r²SCAN+rVV10 gives interstitial Ar in In4AsP3 (P-43m) (an ordered alloy) a net atomic charge of Ar from Bader analysis, defect charge state +2 of -0.07 e and a net atomic charge of Ar from Bader analysis, defect charge state 0 of -0.14 e.

DFT (r2SCAN) predicts that the Ar$_{\mathrm{i}}$ defect in ordered In$_{0.25}$Al$_{0.75}$P (P$\bar{4}$3m) (alloy with an ordered atomic arrangement) has a net atomic charge of Ar from Bader analysis, defect charge state +2 of -0.11 e and a net atomic charge of Ar from Bader analysis, defect charge state 0 of -0.22 e.